Simulation summary

Compound	Case	Theory	Remark	Work function [eV]
silver monofluoride	two-dimensional crystal	LDA	-	7.92
digallium tritelluride	two-dimensional crystal, on the lattice of Sb2Te3	PBEsol	-	4.83
ordered MoSe0.75Te1.25	two-dimensional crystal	PBEsol	doubtful	4.98
CrSbS4	two-dimensional crystal	r2SCAN	not the ground state	6.53